First-principles data

| crystal | symmetry | case | functional | remark | surface energy [J/m²] |
|---|---|---|---|---|---|
| LiMnFeO₄(001) surface | #74 | - | r2SCAN+U | - | 1.1 |
| LaVGe₃(101̄0) surface | #194 | - | GGA-PBEsol | - | 1.2 |
| lead telluride (PbTe) | #194 | (101̄1) slab | r2SCAN+rVV10 | - | 0.4 |
| YMn₂B₆(130) surface | #71 | - | r²SCAN | - | 2.5 |
| Nb₄FeP(310) surface | #97 | - | r²SCAN | - | 2.6 |
| orthorhombic TiPd martensite(011) surface | - | - | r²SCAN | - | 1.8 |
| Ba₃Ca₂Si₂N₆(111̄) surface | #15 | - | r²SCAN | - | 0.8 |
| MnCo₅Ga₂(112) surface | #123 | - | r²SCAN | - | 2.1 |
| Pd₁₅PtCd₄(001) surface | #123 | - | r²SCAN | - | 1.4 |
| ordered Ge₀.₁₂₅Si₀.₈₇₅(110) surface | #1 | - | r²SCAN | may be polar | 1.6 |
| CaGa2GeN4 | I-42m | (110) surface | r²SCAN | - | 1.6 |
| Fe₅Co₆Ge(001) surface | #71 | - | r²SCAN | - | 2.2 |